{"formula": "Al₃BN₄", "case": "atomically thin sheet", "xc": "DFT (r2SCAN)", "ionization potential [eV]": 5.6}
{"formula": "MgZn3S2Se2", "sg": "P3m1", "case": "Cu substituting for Zn (next to 4 Se), 1 in 12", "xc": "WC", "remark": "doubtful: it includes the strain energy of another functional's geometry", "substitution energy [eV]": 1.7}
{"formula": "trigonal Hg₃SSe₃Te₂Zn₃", "sg": "No. 157", "xc": "DFT-PBE", "volume [Å³/atom]": 28}
{"formula": "triclinic Al₆As₆GaP", "sg": "No. 1", "case": "neutral Al vacancy (V_Al) (site 6 of 6), vs. pure elements, 28 atoms/cell", "xc": "SevenNet-0 (machine-learned potential)", "formation energy [eV]": 2.7}
{"formula": "Hf4CN3", "sg": "Pm-3m", "case": "neutral N-on-C antisite, 32-atom cell", "xc": "DFT (r2SCAN)", "density of states within about 0.4 eV of the Fermi level [states/eV per atom]": 0.273}
{"formula": "Ga2TeSe", "case": "Cd substituting for Ga (next to 1 Ga and 3 Te) in a sheet, 25% Cd", "xc": "DFT-PBEsol", "remark": "doubtful", "calculated widest gap near the Fermi level [eV]": 0.610}
{"formula": "monoclinic Ge₂Si₂Sn", "sg": "No. 8", "case": "P incorporated on the Si sublattice (P_Si) (site 3 of 4), site fraction 1/12", "xc": "DFT-PBE", "lattice constant a [Å]": 7.186, "lattice constant b [Å]": 4.139, "lattice constant c [Å]": 16.88, "mean distance from the doped site to its 4 nearest neighbours [Å]": 2.559, "change in volume per atom [%]": 0.260}
{"formula": "Si₂Zr₃", "case": "(100)-cut slab, thickness ~11 Å, C replacing the outermost Si atoms", "xc": "DFT-PBE", "work function [eV]": 3.3}